Simulation summary

## NiGaO3, (001)-oriented film, ~9 Å thick ({0001} of the parent hexagonal lattice), outermost Ga replaced by Sc
HSE06 results
largest spin moment on one atom: 1.654 μB

## MgCrFe2B4 (Pmmm), point defect N_B (3-fold site), substituted fraction x = 1/16
r2SCAN results
largest spin moment on one atom: 2.055 μB

## Zr2TiMnS6 (R3)
HSE06 results
remark: doubtful
largest spin moment on one atom: 4.280 μB

## Hf3V2Se9Te (P3m1)
HSE06+D3(BJ) results
largest spin moment on one atom: 1.784 μB

## CaZn3F8 (Cm), neutral point defect V_Zn (site 1 of 3), 36-site supercell
r²SCAN+D3(BJ)-ATM results
largest spin moment on one atom: 0.140 μB

## BaMo2F8 (Immm)
HSEsol results
remark: not the ground state
largest spin moment on one atom: 1.923 μB

## SmNbO4 (C2/c)
r2SCAN results
largest spin moment on one atom: 4.822 μB

## EuH2 (Pnma), (010) surface, slab thickness = 3.6 Å
r2SCAN results
largest spin moment on one atom: 6.565 μB